Simulation summary

Compound & Symmetry & Method & Result \\
\hline
Li4NbV2Mo5N12 & P321 & r²SCAN & calculated density 6.52 g/cm³; decomposition energy ΔEd (compound minus competing phases) 17 meV atom⁻¹; cohesive energy (E_coh) 5.45 eV per atom; DOS(EF) 0.15 per eV per atom \\
VNi3P3 & Pbam & PBEsol & calculated density 6.27 g/cm³; DOS(EF) 0.42 per eV per atom \\
Mn2Os2O7 & I4122 & r²SCAN & calculated density 8.01 g/cm³; decomposition energy ΔEd (compound minus competing phases) 147 meV atom⁻¹; cohesive energy (E_coh) 5.28 eV per atom \\
Cs5NiPt3 & P-62m & r²SCAN & calculated density 6.00 g/cm³; cohesive energy (E_coh) 2.68 eV per atom \\
Mn2WO7 & P21/c & r2SCAN+U+rVV10 & calculated density 6.75 g/cm³; decomposition energy ΔEd (compound minus competing phases) 85 meV atom⁻¹ \\
MgScN & P42/mmc & r²SCAN & calculated density 3.06 g/cm³; decomposition energy ΔEd (compound minus competing phases) 272 meV atom⁻¹; cohesive energy (E_coh) 4.69 eV per atom; DOS(EF) 0.12 per eV per atom \\
Ba2LaTaO6 & P21/c & r²SCAN & calculated density 7.08 g/cm³; decomposition energy ΔEd (compound minus competing phases) -31 meV atom⁻¹; cohesive energy (E_coh) 6.68 eV per atom \\
MoO2(SeO3) & P-1 & r2SCAN+rVV10 & calculated density 4.21 g/cm³; cohesive energy (E_coh) 4.77 eV per atom \\
Nb2MoTe4 & P-1 & r2SCAN+rVV10 & calculated density 6.91 g/cm³; decomposition energy ΔEd (compound minus competing phases) 51 meV atom⁻¹; cohesive energy (E_coh) 4.64 eV per atom; DOS(EF) 0.36 per eV per atom \\
Co2Sb2Se5 & Pmn21 & r2SCAN+rVV10 & calculated density 6.59 g/cm³; decomposition energy ΔEd (compound minus competing phases) 38 meV atom⁻¹; cohesive energy (E_coh) 3.52 eV per atom; DOS(EF) 0.17 per eV per atom \\
CoBeB & P21/m & r²SCAN & calculated density 5.69 g/cm³; cohesive energy (E_coh) 5.03 eV per atom; DOS(EF) 0.331 per eV per atom \\
YCu3O3 & P2/c & r²SCAN & calculated density 5.75 g/cm³; decomposition energy ΔEd (compound minus competing phases) 56 meV atom⁻¹; cohesive energy (E_coh) 5.13 eV per atom \\